Crystal; Symmetry; Case; experiment; Functional; Remark; Result
mercury selenide (HgSe); P3₂21, #154; +2.4% axial strain in the [1-100] direction; unstrained HgSe (F-43m): electron mass 0.03 m_e (density-of-states); DFT (r2SCAN); doubtful: two programs disagree under PBEsol; effective mass of electrons 0.61 m0
ordered Sn₃Te₀.₅Se₀.₅; Pmm2, #25; (010) plane strained biaxially by -0.8%; -; DFT (PBEsol); -; mean in-plane stress (negative in compression) -1.117 GPa
Ca₂AlBiO₆; Fm-3m, #225; -; -; DFT (r2SCAN); -; computed band-gap energy 1.27 eV
Pt₄Cu₃Al; I4/mmm, #139; (001) plane strained biaxially by +1%; -; EAM (force field); doubtful: it relaxed to a cell whose proportions differ from the given one's by over 8%; "E(ε) − E(0) 1.196 meV atom⁻¹; mean in-plane stress (negative in compression) 1.413 GPa"
Sc₂CoRh₃Sn₂; Fmmm, #69; +1.5% axial strain in the [100] direction; -; DFT (r2SCAN); -; "a 7.098 Å; unit-cell parameter b 8.465 Å; length of lattice vector c 8.608 Å; density ρ 8.924 g/cm^3; mean nearest-neighbour distance 2.762 Å; shortest Rh–neighbor distance in the first coordination shell 2.762 Å"
Al8N2P4SbAs; Amm2; -1.5% uniaxial strain along [001]; -; PET-OMat-S (machine-learned potential); -; volume 18.7 A^3/atom
Na₃NbO₈; I-42m, #121; -; -; vdW-DF3-opt2; doubtful; harmonic average of the effective mass of holes over crystal directions 4.913 m0
alpha-cristobalite silica; -; +2.25% shear deformation between [001] and [100]; SiO2 (amorphous): electron mass 0.5 m_e (film, tunnelling effective mass, thermally grown thin oxide, Fowler-Nordheim tunnelling); sX-LDA; -; effective mass of electrons 0.55 m0
BeZn₄Se₃Te₂; Imm2, #44; -; -; DFT (r2SCAN); -; effective mass of electrons 0.15 m0
Zr₅Ge; P-62m, #189; -; -; DFT (PBEsol); -; volume 20.9 A^3/atom
Cu2InAlO4; P2/m; at 4.5 GPa; -; mBJ; -; effective mass of electrons 0.65 m0
ordered Cd₀.₅Hg₀.₅S₀.₅Se₀.₅; P3m1, #156; (0001) biaxial strain, ε∥ = -2.4%, ε⊥ = 0; -; hybrid DFT (HSE06); -; computed band-gap energy 0.80 eV
Fe5Al3; Cmmm; +1.5% uniaxial strain along [001], other dimensions held; -; DFT (PBEsol); -; "reflectance at 589 nm 57.92 %; refractive index at 589 nm 3.260; 589 nm extinction coefficient 3.583; refractive index at 193 nm 1.844; 193 nm extinction coefficient 1.971"
IrCo8; I4/mmm; at 16 GPa; -; DFT (PBEsol); -; magnetic moment per atom 1.33 Bohr magnetons per atom
IrCuN₄; Cmmm, #65; -; -; SevenNet-l3i5 (machine-learned potential); -; bulk modulus K 165 GPa
FeI₄; I-42m, #121; -; -; r2SCAN+rVV10; -; volume 37.6 A^3/atom